- D019 PtCo3, dilute Sb solute: DFT-r2SCAN (remark: it replaces Pt) solution energy E_sol at solute saturation 1.33 eV, misfit volume ΔV 4.6 Å³ per solute atom
- (121)-oriented Au4Ho surface (space group I4/m), outermost layer Au4Ho, subsurface Au4Ho: DFT-r2SCAN half the trace of the surface stress tensor (tensile positive) 2.6 N/m